First-principles data

Formula & Theory & Remark & Result \\
\hline
cubic thorium dioxide (111) covered by orthorhombic Ru2Si(001) & r2SCAN+rVV10 with HSE06 band edges & this method failed a lab check: a barrier's change between two metals on one substrate & n-SBH 2.45 eV; p-SBH 3.58 eV \\
Pm-3m Cu3Au(100) on P-3m1 HfS2(0001) & r2SCAN+rVV10 with HSE06 band edges & this method failed a lab check: a barrier's change between two metals on one substrate & n-SBH 0.23 eV; p-SBH 1.61 eV \\
interface between amorphous Ge0.9Dy0.1O1.95 and 4H-SiC & r2SCAN with hybrid band edges & a learned potential made the glass; this method failed a lab check: barrier for electrons; 4f levels left out & conduction-edge offset (Ge0.9Dy0.1O1.95 relative to 4H-SiC) 0.135 eV \\
P42/nmc ZrO2(101) on monolayer WS2 & r2SCAN+rVV10 & an idealized interface; this method failed its lab check & frozen-ion inverse interfacial capacitance 10.5 m²/F; extra SiO₂-equivalent thickness with electronic screening only 3.6 angstrom \\